First-principles data

We ran LDA on neutral N_i in GaIn6N8Sc (Pm) (32-atom host supercell, chemical potentials taken from the elemental phases) (remark: doubtful: it includes the strain energy of another functional's geometry) and found that its E_form is 1.20 eV.
We ran mBEEF on neutral Mg_Pt in AsMgPt (F-43m) (48-atom host supercell, chemical potentials taken from the elemental phases) (remark: doubtful: it includes the strain energy of another functional's geometry) and found that its E_form is 1.37 eV.